DFT results

| Formula | Case | Method | Remark | Result |
|---|---|---|---|---|
| bare (0001) face of ruthenium | reaction Hf(OtBu)4 → Hf(OtBu)3* + OtBu* (Hf(OtBu)4 = tetrakis(tert-butoxo)hafnium) at a full inhibitor layer of bis(dimethylamino)dimethylsilane (bound by SiMe2(NMe2)2 → SiC6H17N2* + ½ H2; 1.9 per nm²), less one molecule per cell,, 1.57 nm² surface unit cell | r2SCAN+rVV10 | not checked against measurements | apparent barrier (transition state vs. separated reactants) 1.47 eV; energy barrier with respect to the adsorbed state 2.91 eV; increase in TS energy caused by the inhibitor, relative to the uninhibited surface, each at its best site 3.91 eV |
| amorphous SiO2 surface with an OH density of 4.1 nm⁻² | reaction O-[C4H12NSi]* + Ru(EtCp)2 → O-Ru(EtCp)* + [C4H12NSi]EtCp (Ru(EtCp)2 = bis(ethylcyclopentadienyl)ruthenium) at a full inhibitor layer of bis(dimethylamino)dimethylsilane (bound by SiMe2(NMe2)2 + H* → SiC4H12N* + C2H7N; 2.1 per nm²), less one molecule per cell,, 1.45 nm² surface unit cell | HSE06-D3(BJ)//r2SCAN+rVV10 | not checked against measurements; a higher saddle may lie on the way; an unconfirmed saddle; one patch of a glass that a learned potential made; the reference layer relaxed to a lower form; the slab has a lower form | apparent barrier (transition state vs. separated reactants) 3.21 eV; energy barrier with respect to the adsorbed state 4.25 eV |
| bare (110) face of tungsten | reaction WOCl4 → WOCl3* + Cl* at a full inhibitor layer of butanethiol (bound by BuSH → C4H9* + S* + ½ H2; 2.7 per nm²), less one molecule per cell,, 1.48 nm² surface unit cell | r2SCAN+rVV10 | not checked against measurements; an unconfirmed saddle | apparent barrier (transition state vs. separated reactants) -3.90 eV; energy barrier with respect to the adsorbed state 0.06 eV |
| amorphous Al2O3 surface with an OH density of 7.2 nm⁻² | reaction O-H* + MoCl5 → O-MoCl4* + HCl at a full inhibitor layer of ethanethiol (bound by EtSH + OH* → C2H5S* + H2O; 4.5 per nm²), less one molecule per cell,, 1.11 nm² surface unit cell | r2SCAN+rVV10 | not checked against measurements; one patch of a glass that a learned potential made; the slab has a lower form | apparent barrier (transition state vs. separated reactants) -0.68 eV; energy barrier with respect to the adsorbed state 0.81 eV; increase in TS energy caused by the inhibitor, relative to the uninhibited surface, each at its best site 0.63 eV; adsorbed-product state energy with respect to the isolated reactants -1.43 eV; E(separated products) − E(separated reactants) -1.14 eV |
| pristine TiN(100) | reaction [C5H4N]* + Ru(tmm)(CO)3 → [C5H4N]Ru(tmm)(CO)2* + CO (Ru(tmm)(CO)3 = tricarbonyl(trimethylenemethane)ruthenium) at a full inhibitor layer of pyridine (bound by pyridine → C5H4N* + ½ H2; 4.5 per nm²), 1.78 nm² surface unit cell | r2SCAN+rVV10 | not checked against measurements; from a constrained structure, not a true saddle | apparent barrier (transition state vs. separated reactants) 6.30 eV |
| amorphous Si3N4 with 4.3 NH2 and 4.3 NH per nm² | reaction Mo(CO)6 → MoC6O6(NH2)* (in which the surface's Si-N bond parts, with what it took from the surface in brackets) at a full inhibitor layer of hexafluoroacetylacetone (enol) (bound by Hhfac + NH2* → C5HO2F6* + NH3; 1.7 per nm²), less one molecule per cell,, 1.16 nm² cell | rev-vdW-DF2//r2SCAN+rVV10 | not checked against measurements; its edge-sharing tetrahedra may be unusually reactive; one patch of a glass that a learned potential made; the slab has a lower form | apparent barrier (transition state vs. separated reactants) 0.78 eV; energy barrier with respect to the adsorbed state 1.34 eV; increase in TS energy caused by the inhibitor, relative to the uninhibited surface, each at its best site -0.26 eV; adsorbed-product state energy with respect to the isolated reactants -0.40 eV |
| amorphous HfO2 with 6.7 OH per nm² | reaction O-[C3H7Cl2Si]* + Hf(NMe2)4 → O-Hf(NMe2)3* + [C3H7Cl2Si]NMe2* (Hf(NMe2)4 = tetrakis(dimethylamido)hafnium) at a full inhibitor layer of trichloro(propyl)silane (bound by Si(nPr)Cl3 + H* → SiC3H7Cl2* + HCl; 2.5 per nm²), 1.19 nm² cell | optB88-vdW//r2SCAN+rVV10 | not checked against measurements; one patch of a glass that a learned potential made | apparent barrier (transition state vs. separated reactants) 1.48 eV; energy barrier with respect to the adsorbed state 2.65 eV |
| bare (111) face of copper | reaction MoO2Cl2 → MoO2Cl* + Cl* at a full inhibitor layer of acetic acid (bound by AcOH → C2H3O2* + ½ H2; 6.7 per nm²), 1.48 nm² surface unit cell | optB88-vdW//r2SCAN+rVV10 | not checked against measurements; from a constrained structure, not a true saddle; the inhibitors move aside, over an unknown barrier; the top may be a constrained point on the way into the layer | apparent barrier (transition state vs. separated reactants) 0.02 eV; increase in TS energy caused by the inhibitor, relative to the uninhibited surface, each at its best site 0.81 eV |
| bare (110) face of molybdenum | reaction [C5H14NSi]* + Mo(NtBu)2(NMe2)2 → NMe2* + [C5H14NSi]Mo(NtBu)2(NMe2)* (Mo(NtBu)2(NMe2)2 = bis(tert-butylimido)bis(dimethylamido)molybdenum) at a full inhibitor layer of (dimethylamino)trimethylsilane (bound by SiMe3(NMe2) → SiC5H14N* + ½ H2; 2.0 per nm²), 1.54 nm² surface unit cell | r2SCAN+rVV10 | not checked against measurements | apparent barrier (transition state vs. separated reactants) 0.15 eV; energy barrier with respect to the adsorbed state 1.45 eV; adsorbed-product state energy with respect to the isolated reactants -0.98 eV |